DFT results

The neutral sulfur vacancy (V_S) in tetragonal LiAg₂SbS₄ [I-4, no. 82] (32-atom cell, from the pure elements) was studied in SevenNet-l3i5 (machine-learned potential), where its defect formation energy equals 0.4 eV. Within DFT-PBEsol, a (110)-cut slab of PbSbO₂I (about 11 Å thick (on the ordered crystal's own axes)) is found to have a computed smallest direct gap of 2.369 eV.